DFT results

CdZnO2 (P3m1) by DFT (PBEsol) -> a-axis length 3.379 angstrom, c 5.637 angstrom, volumetric mass density 6.249 g/cm3, average distance from each atom to its closest neighbor 2.018 angstrom, shortest bond length from Zn to its first coordination sphere 1.939 angstrom, maximum first-shell bond length around zinc 2.033 angstrom
α-MgH2, at 4 GPa by DFT (PBE) -> a-axis length 4.389 angstrom, c 2.972 angstrom, volumetric mass density 1.527 g/cm3, average distance from each atom to its closest neighbor 1.889 angstrom, shortest bond length from Mg to its first coordination sphere 1.889 angstrom, maximum first-shell bond length around magnesium 1.920 angstrom [measured: MgH2 (P42/mnm) at ambient pressure: a = 4.517, c = 3.021 Å, density = 1.45 g/cm³]
HfZrS4, sheet by DFT (PBEsol) -> a-axis length 3.611 angstrom, length of lattice vector b 6.256 angstrom, average distance from each atom to its closest neighbor 2.530 angstrom, geometric thickness (center to center of the outermost atoms) 2.900 angstrom
ZrTi4N5 (Immm), at 1.5 GPa by DFT (PBEsol) -> a-axis length 3.017 angstrom, length of lattice vector b 4.287 angstrom, c 15.14 angstrom, volumetric mass density 5.982 g/cm3, average distance from each atom to its closest neighbor 2.105 angstrom, shortest bond length from Ti to its first coordination sphere 2.092 angstrom
ZrVSiGe (Pmm2), at 10 GPa by DFT (PBEsol) -> a-axis length 3.554 angstrom, length of lattice vector b 7.180 angstrom, c 4.705 angstrom, volumetric mass density 6.719 g/cm3, average distance from each atom to its closest neighbor 2.515 angstrom
Ba3Co2MoO9 (P63/mmc) by PBE+U -> a-axis length 5.664 angstrom, c 13.95 angstrom
Sn2Ge3SiN8 (Cm) by DFT (PBEsol) -> a-axis length 10.29 angstrom, length of lattice vector b 5.943 angstrom, c 6.001 angstrom, volumetric mass density 6.563 g/cm3, average distance from each atom to its closest neighbor 1.946 angstrom, β (conventional cell) 124.8 degrees
MgAl2N2F2 (F-43m) by r2SCAN meta-GGA -> a-axis length 8.475 angstrom, volumetric mass density 3.148 g/cm3, average distance from each atom to its closest neighbor 1.959 angstrom